When Ge diffusion by exchange with a vacancy in zirconium(III) nitride (ZrN) in Fm-3m, #225 (on N's site, paired with a vacancy of N) is calculated with r2SCAN (remark: this method missed its lab check), the activation energy of diffusion at a fixed vacancy concentration is 3.25 eV. When the elementary step HI* + F* ⟶ HF* + I* on F-precovered Ru(0001) at 11.8 F per nm² (1.02 nm² cell) is calculated with optB88-vdW//rev-vdW-DF2 (remark: not checked against measurements; an adsorbed state may be short-lived), the reaction energy (each species adsorbed separately) is -1.91 eV. We ran r²SCAN+rVV10 on the band of the rock of CH3 bonded to C (4 modes per cell) at the reacting site after the step Ru(dmbd)(CO)3 → Ru(dmbd)(CO)2* + CO* (dmbd = 2,3-dimethylbutadiene) on W(110) with no preadsorbed species (1.1 nm² cell) (remark: the product may have lower forms) and found that its share of the named motion in the band is 66 %. We ran RPBE on r²SCAN geometries on an extra Ge atom in amorphous TiSi (relaxed from the largest voids, mean over sites) (remark: the same calculation in r2SCAN missed its lab check; a learned potential made the glass; single hops understate the barrier to diffusion) and found that its barrier of the easiest single hop is 1.11 eV and its solution energy at the easiest hop's saddle (against bulk Ge) is 1.63 eV. We ran B2GP-PLYP-D3(BJ)//ωB97X-D3(BJ) on the gas-phase dissociative electron attachment e⁻ + YH(tBu)2 → Y(tBu)2⁻ (rearranged) + H (remark: not checked against measurements) and found that its thermochemical threshold energy at 0 K is 2.16 eV. When diffusion of the interstitial O along the coincidence interface of C54 TiSi2(001) with N-terminated TiN(111) (matched at 7:19 surface cells, rotated by 4.2°, TiN strained by -3.1% and -3.6%, with a the shortest axis and c the longest) is calculated with r2SCAN (remark: this method missed its lab check; an idealized interface; some host atoms leave their sites in the lowest form), the migration barrier (along [110]) is 1.54 eV, the migration barrier (in the plane, perpendicular to [110]) is 1.54 eV, the migration barrier in the easiest direction minus the bulk's is 1.07 eV and the migration barrier in the easiest direction minus the bulk's, plus the segregation energy is -1.54 eV. We ran rev-vdW-DF2 on atomic I adsorbed on Ir(111) precovered with 1.9 (MeCp) per nm² (1.61 nm² cell) and found that its shortest bond from adsorbate I to surface Ir is 2.76 Å. We ran r²SCAN ΔSCF on HSE06 geometries on a Hf atom (bonded to 6 O at 1.98 to 2.28 Å; 3.4 Å from the defect's centre; 3.6 Å into the amorphous HfO2 from the SiO2/HfO2 interface nearest the channel's lower face) at an O vacancy (charge +2; 4.8 Å into the amorphous HfO2 from the SiO2/HfO2 interface nearest the channel's upper face) in a stack of HfO2/SiO2/Si(110) (remark: atoms' shifts narrowly missed their lab check; one small model of the interface; includes a wider rearrangement of the stack; a final state kept from drawing electrons into an empty level; the frozen core made Hf's shifts 21% too large in test molecules) and found that its core-level Hf 4f binding-energy shift (relative to the mean line inside the amorphous HfO2 without the defect) is 0.84 eV. When the band of the bend of OH bonded to three La (the 4th highest in wavenumber of 4 such; one mode per cell) at the reacting site before the step O-H* + HfCl4 → O-HfCl3* + HCl on La2O3(0001) (hexagonal, hydroxylated, 10.0 OH/nm²) (1.2 nm² cell) is calculated with PBEsol (remark: not checked against measurements; one of several forms of this termination), the infrared intensity (per cell, field normal to the surface) is 0.4 km/mol. We ran ωB97X-D3(BJ) on the product complex of the gas-phase protolysis ScCp3 + CH3OH → Sc(CH3O)Cp2 + CpH (singlet) and found that its entropy at 298 K and 1 bar relative to the separated reactants is -136.6 J/(mol K) and its total Hirshfeld charge on the first reactant's atoms is 0.23 e. When SiH3SiH2SiH2(ads) → SiH3SiH2(ads) + SiH2(ads) on mixed-terminated (Co/Si) CoSi2(110) is calculated with harmonic transition-state theory on optB88-vdW//rev-vdW-DF2 (remark: the same calculation in rev-vdW-DF2 missed its lab check on barriers; a bond is so stretched that an adsorbate may be little more than its pieces; the barrier may be far too high, as the path may not begin at the reactant's lowest pose), the log10 of the forward rate constant in s⁻¹ (200 °C) is 7.0, the log10 of the forward rate constant in s⁻¹ (300 °C) is 8.1, the log10 of the forward rate constant in s⁻¹ (400 °C) is 8.8 and the log10 of the backward rate constant in s⁻¹ (300 °C, per site at unit coverages) is 5.2. We ran transition-state theory on r²SCAN+rVV10 on the ligand transfer F* + ZrCl4 → Cl* + ZrFCl3, which hands Cl to a top Si atom (originally bonded to 3 O and 1 F) on α-cristobalite SiO2(101) with an F coverage of 4.9 nm⁻² (1.63 nm² cell) (remark: this method missed its lab check on barriers; a higher saddle may lie on the way) and found that its log10 of the rate of crossing the barrier in s⁻¹ (from the gas at 1 Torr, per free site, 150 °C) is -6.6, its log10 of the rate of crossing the barrier in s⁻¹ (from the gas at 1 Torr, per free site, 250 °C) is -5.3, its log10 of the rate of crossing the barrier in s⁻¹ (from the gas at 1 Torr, per free site, 350 °C) is -4.4, its log10 of the rate constant of crossing the barrier in s⁻¹ (from the adsorbed state, 150 °C) is 0.1, its log10 of the rate constant of crossing the barrier in s⁻¹ (from the adsorbed state, 250 °C) is 2.3 and its log10 of the rate constant of crossing the barrier in s⁻¹ (from the adsorbed state, 350 °C) is 3.8. We ran r2SCAN on the 12 O atoms (those within 4 Å of the defect) at an O vacancy holding one H (charge -1; as H on metal; the missing O was bonded to 2 Ga and 1 Zn; nearest metals Zn at 1.7 Å, Ga at 1.9 Å, Zn at 2.5 Å, Zn at 3.0 Å and Ga at 3.1 Å) in amorphous Ga-Zn oxide (Ga:Zn = 1:1) (remark: not checked against measurements; a learned potential made the glass; metals trap two of the electrons; includes a lasting rearrangement of the glass; without the cell's charged background, about 0.2 eV higher per unit of positive charge) and found that its mean initial-state O 1s binding-energy shift (relative to the same atoms without the defect) is -0.05 eV. We ran r²SCAN on r²SCAN+rVV10 geometries on intact adsorbed SiF2 on bare (111)-oriented copper surface (coverage 1.14 per nm²) and found that its work function with the adsorbate is 5.24 eV. We ran collision-limit rate theory on CCSD(T)//ωB97X-D3(BJ) on the gas-phase reaction SnCl2 + HN(CH3)2 → Sn(N(CH3)2)Cl + HCl (remark: the same calculation in ωB97M-V missed its lab check on rates; no saddle was found, and the real rate may be far lower) and found that its log10 of an upper bound on the rate constant in cm³ molecule⁻¹ s⁻¹ (100 °C, high-pressure limit) is -19.1, its log10 of an upper bound on the rate constant in cm³ molecule⁻¹ s⁻¹ (200 °C, high-pressure limit) is -17.2, its log10 of an upper bound on the rate constant in cm³ molecule⁻¹ s⁻¹ (300 °C, high-pressure limit) is -16.0 and its log10 of an upper bound on the rate constant in cm³ molecule⁻¹ s⁻¹ (400 °C, high-pressure limit) is -15.2. When the band of the Si-H stretch of SiH bonded to three Si (mixed with the Ge-H stretch of GeH3 bonded to Si; 3 modes per cell) at the reacting site after the step Ge2H6(g) → GeH3* + GeH3* (at two bonded surface atoms (bare Si and bare Ge)) on Si(110) surface with all other sites capped by H (1.3 nm² cell) is calculated with rev-vdW-DF2 (remark: not checked against measurements; the product may have lower forms), the infrared intensity (per cell, field normal to the surface) is 12 km/mol. When Sn on the Hf site next to Ta on the Hf site in monoclinic hafnium(IV) oxide in P21/c, #14 (net spin 0 μB at charge +1 and 1 μB at charge 0, in a metastable form at charge 0) is calculated with HSE06 + one-dimensional multiphonon theory (remark: one charge is never the lowest (negative U); from an extrapolated curve; near or past the s-wave limit, so it only shows fast capture; such values missed their lab check badly, and real capture can be far faster), the direct multiphonon capture cross-section at 300 K (electron capture at charge +1) is 8.2e-14 cm², the direct multiphonon capture cross-section at 150 K (electron capture at charge +1) is 1.4e-13 cm², the direct multiphonon capture cross-section at 450 K (electron capture at charge +1) is 6.1e-14 cm², the direct multiphonon capture coefficient at 300 K (electron capture at charge +1) is 7.7e-07 cm³/s and the activation energy of the capture cross-section near 300 K (electron capture at charge +1) is -0.02 eV. When an O atom (neighbours Ga at 1.83 Å (which has 4 O), In at 2.10 Å (6 O), In at 2.21 Å (6 O)) in amorphous In-Ga-Zn-O (In:Ga:Zn = 2:1:1) (defect-free, quenched sample 5, 1 eV broadening, energy scale calibrated to ZnO's measured peak) is calculated with r²SCAN with half a core hole (remark: such values missed their lab check; a learned potential made the glass), the onset of the O K-edge absorption (where the cross-section reaches 0.25 Mb) is 531.93 eV, the centroid of the O K-edge absorption (over 528 to 548 eV) is 538.59 eV, the peak energy of the O K-edge absorption (1st of 2 peaks) is 534.0 eV and the peak energy of the O K-edge absorption (2nd of 2 peaks) is 539.6 eV. When Ge on Al's site next to La on Al's site in alpha-Al2O3 in R-3c (charge 0, spin 1/2, about C1 symmetry, nucleus: O with 3 Al at 1.84 to 1.96 Å and 1 Ge at 1.94 Å, 1.94 Å from the atom with the most spin) is calculated with r²SCAN on HSE06 geometries (remark: this charge is never the stable one; in a test radical the isotropic part was over 25% off the all-electron value), the isotropic ¹⁷O hyperfine coupling a is -144 MHz and the axial ¹⁷O hyperfine coupling b (A∥ = a + 2b) is -23.4 MHz. When one impact of a neutral 35 eV Ar atom on p(2×1)-O/Mo(110) with O at 0.5 ML in 3-fold hollow sites (incident along the normal, on a line that passes 0.97 Å from Mo 0.1 Å below the top and 1.70 Å from Mo at the top, slab at 0 K) is calculated with r²SCAN molecular dynamics (remark: not checked against measurements; one trajectory, not a mean), the number of the slab's bonds left broken is 0.00. We ran HSE06+D3(BJ)//r²SCAN+rVV10 on an isolated Cu adatom on H-terminated Ge(100)-(2×1) (one H per dimer atom) (remark: the same calculation in r2SCAN+rVV10 missed its lab check on metal adatoms; the adatom is metastable, as it's lower once it enters or rearranges the surface) and found that its adsorption energy from the free atom (negative if bound) is -1.584 eV. When a free-standing [100] nanowire (d = 0.56 nm) of titanium monoaluminide (TiAl) in P4/mmm, #123 (indices of the four-atom cell, 6 atoms per repeat, as Al3Ti3, 300 K, current along the wire) is calculated with r2SCAN (remark: not checked against measurements; magnetic here, unlike the bulk, perhaps spuriously; functionals differ widely on its moments; another spin state competes), the ballistic conductance is 1.01 G₀, the ballistic conductance per cross-sectional area is 0.323 ×10¹⁵ S/m², the ratio to the bulk's ballistic conductance per area is 0.379, the ratio to the bulk's conductivity (at the same constant relaxation time) is 0.466 and the share of the ballistic conductance in the majority spin channel is 1 %. When a freestanding (101)-oriented tetragonal ZrO2 (P42/nmc) thin film with a thickness of 6 cation layers (indexed on a 3.6 × 3.6 × 5.2 Å cell, bare, doped with 1 Al for Zr and 1 F for O per 45 Å² cell, dopants in the second cation layer) is calculated with one-shot HSE06 on r²SCAN+rVV10 orbitals and geometries (remark: not checked against measurements), the solution energy (taking up corundum and HF and giving off monoclinic ZrO2 and H2O) is -0.072 eV per Al. When the reaction Sc(Me-amd)Cp2* → Sc(cyclo[CCHCHCHCH])(Me-amd)(Cp)* + H* on Al/Sc-terminated Al3Sc(111) precovered with 6.9 CH3 per nm² (2.03 nm² cell, Me-amd: N,N'-dimethylacetamidinate) is calculated with harmonic transition-state theory on optB88-vdW//rev-vdW-DF2 (remark: the same calculation in rev-vdW-DF2 missed its lab check on clean surfaces' barriers; may be too fast, as any rise to the separated fragments isn't counted), the log10 of the forward rate constant in s⁻¹ (200 °C) is -6.6, the log10 of the forward rate constant in s⁻¹ (300 °C) is -3.2, the log10 of the forward rate constant in s⁻¹ (400 °C) is -0.8 and the log10 of the reaction probability per collision from the gas (300 °C, if the layer doesn't block it) is -14.5. We ran HSE06 on r²SCAN geometries on an In atom (bonded to 5 O and 1 H; to 6 O without the defect; 1.94 Å from the defect) at an O vacancy holding one H (charge -1; as H on metal; the missing O was bonded to 3 In and 1 Zn; nearest metals In at 2.1 Å, Zn at 2.3 Å, In at 2.4 Å, In at 2.4 Å and In at 3.1 Å) in amorphous In-Ga-Zn-O (In:Ga:Zn = 1:3:6) (remark: such values missed their lab check, which had only other elements; a learned potential made the glass; it may ionize in a larger cell; metals trap two of the electrons, and in HSE06 such forms are almost never as stable as charge +1) and found that its quadrupole coupling C_Q of ¹¹⁵In is 256 MHz. When an O atom (bonded to 1 In and 2 Ga; 2.98 Å from the defect) at an O vacancy (charge 0; the missing O was bonded to 2 In and 1 Ga; nearest metals In at 1.6 Å, Ga at 1.8 Å, In at 2.7 Å, Ga at 3.0 Å and Ga at 3.3 Å) in amorphous In-Ga-O with In:Ga = 1:2 is calculated with r2SCAN (remark: not checked against measurements; a learned potential made the glass; with the core hole its sign may differ), the initial-state O 1s binding-energy shift (relative to its element's mean in the defect-free film) is -0.12 eV and the initial-state O 1s binding-energy shift (relative to the same atom without the defect) is 0.03 eV. We ran r²SCAN ΔSCF on r²SCAN+rVV10 geometries on a C atom (in C2H8NSi; bonded to 3 H and N; one of 2 alike) of reacted SiH3(NMe2) (split into C2H8NSi (on N and Si) and H (on Si)) on bare β-Si3N4 (0001) surface (coverage 0.67 per nm²) (remark: not checked against measurements; the surface is metastable, as it has a lower form; other products may be lower) and found that its core-level C 1s binding-energy shift (relative to C bonded to 3 H and N in gaseous SiH3(NMe2)) is 0.26 eV, its initial-state part of the C 1s shift (relative to C bonded to 3 H and N in gaseous SiH3(NMe2)) is 1.60 eV and its final-state (screening) part of the C 1s shift (relative to C bonded to 3 H and N in gaseous SiH3(NMe2)) is -1.34 eV. When the gas-phase oxidative addition Ru(CH2CHCH2)2 + Si2H6 → Ru(CH2CHCH2)2(SiH3)2 is calculated with ωB97X-D3(BJ), the reaction entropy at 298 K and 1 bar is -189.1 J/(mol K) and the zero-point contribution to the reaction enthalpy is 17.7 kJ/mol. We ran r²SCAN on HSE06 geometries on N on O's site next to Sr on Zr's site in monoclinic ZrO2 in P21/c (charge +2, spin 1/2, on the O site with 3 Zr at a mean 2.09 Å, about C1 symmetry, nucleus: Zr with 6 O at 2.07 to 2.20 Å and 1 N at 2.41 Å, 2.41 Å from the atom with the most spin) and found that its quadrupole coupling eQVzz/h of ⁹¹Zr is -46.0 MHz and its net spin on the atom (in its Voronoi cell) is -0.004 electrons. When the gas-phase protolysis Ru(MeCp)2 + CH3OH → Ru(CH3O)(MeCp) + MeCpH (MeCpH: 1-methylcyclopentadiene) is calculated with ωB97M-V//ωB97X-D3(BJ) (remark: this method missed its lab check on transition metals' reaction enthalpies), the reaction enthalpy at 298 K is 256.7 kJ/mol, the Gibbs energy of reaction at 100 °C and 1 bar is 239.5 kJ/mol, the Gibbs energy of reaction at 200 °C and 1 bar is 235.5 kJ/mol, the Gibbs energy of reaction at 300 °C and 1 bar is 231.7 kJ/mol and the Gibbs energy of reaction at 400 °C and 1 bar is 228.1 kJ/mol. When an O atom (bonded to 4 Zn; 3.72 Å from the defect) at interstitial H (charge -1; as a hydroxyl; nearest metals Zn at 2.4 Å, Zn at 2.4 Å, Ga at 2.5 Å, Zn at 2.9 Å and Zn at 3.1 Å) in amorphous Ga-Zn-O with Ga:Zn = 1:2 is calculated with HSE06 on r²SCAN geometries (remark: such values missed their lab check; a learned potential made the glass; metals trap two of the electrons, and in HSE06 such forms are almost never as stable as charge +1; includes a lasting rearrangement of the glass; the sign means little, as η is near 1), the quadrupole coupling C_Q of ¹⁷O is -1.24 MHz. When Cu on the Si site in sinoite (disilicon dinitride oxide) (net spin 4 μB at charge +1 and 3 μB at charge 0) is calculated with HISS (remark: such values missed their lab check), the emission width at 0 K (electron capture at charge +1) is 0.63 eV.